First-principles data

Q: What does SevenNet-0 (machine-learned potential) give for Sc2IrNi3 [R-3m]?
A: The lowest optical phonon at the zone centre (negative if imaginary) is 42.85 cm⁻¹.